Formula	Space group	Method	Formation energy from the elements [eV atom⁻¹]
ordered In$_{0.8}$Al$_{0.2}$P$_{0.4}$Sb$_{0.6}$	#160	GGA-PBE	-0.13